Within r²SCAN+rVV10, the removal of one surface atom as SiH(g) on H-covered Si(100) at 5.1 H atoms/nm², starting from the clean p(2×2) buckled-dimer surface (1.18 nm² surface cell) (remark: not checked against measurements; an upper bound) is found to have a ΔE_removal at the most favorable site found, with any ligands drawn from the surface of 6.74 eV. The removal of one surface atom as H2O(g) on hydroxylated monoclinic HfO2(001), with 7.6 bridging OH per nm², after adsorbing 3.8 HF per nm² (1.05 nm² cell) was studied in HSE06//r²SCAN+rVV10 (remark: not checked against measurements; an upper bound), where its ΔE_removal at the most favorable site found, with any ligands drawn from the surface equals 1.17 eV. The removal of one surface atom as CuI2(g) on I-covered Cu(100) at a coverage of 3.9 I atoms/nm², starting from the clean surface (1.01 nm² surface cell) was studied in rev-vdW-DF2//r²SCAN+rVV10 (remark: not checked against measurements; an upper bound), where its ΔE_removal at the most favorable site found, with any ligands drawn from the surface equals 5.00 eV.